Simulation summary

| compound | symmetry | system | functional | result |
|---|---|---|---|---|
| Sc1 Se1 Te1 | #63 | substitutional P impurity at the Te site (P_Te), 8.33% P | hybrid DFT (HSE06) | density of states within about 0.4 eV of the Fermi level 0.126 states/eV per atom |
| La2 Pd3 Zn6 | #189 | - | HISS | density of states within about 0.4 eV of the Fermi level 0.399 states/eV per atom |
| La1 Ni1 O3 | #167 | - | DFT (PBEsol) | density of states within about 0.4 eV of the Fermi level 0.390 states/eV per atom; spin polarisation near the Fermi level -11.40 %; largest spin moment on one atom 0.202 μB |
| Rh1 S5 Sb3 Se3 | #8 | - | r2SCAN+D3(BJ) | density of states within about 0.4 eV of the Fermi level 0.380 states/eV per atom; energy of mixing from RhSb3S8 and RhSb3Se8 in the R-3m structure 5.365 meV/atom |
| S8 Ti2 V1 Zr1 | #2 | neutral Ti-site vacancy (v_Ti) (site 1 of 2), 36-atom cell | hybrid DFT (HSE06) | density of states within about 0.4 eV of the Fermi level 0.211 states/eV per atom; spin polarisation near the Fermi level -53.71 %; net spin moment of the cell 0.829 μB; largest spin moment on one atom 0.928 μB |
| La3 Pd2 Sn4 | #12 | - | hybrid DFT (HSE06) | density of states within about 0.4 eV of the Fermi level 0.427 states/eV per atom |
| Nb5 W1 | #65 | - | hybrid DFT (HSE06) | density of states within about 0.4 eV of the Fermi level 1.029 states/eV per atom |
| CoCuAl | F-43m | Zn substituting for Cu, 1 in 8 | rMS-RPBEl | density of states within about 0.4 eV of the Fermi level 0.787 states/eV per atom; spin polarisation near the Fermi level -43.23 %; largest spin moment on one atom 1.559 μB |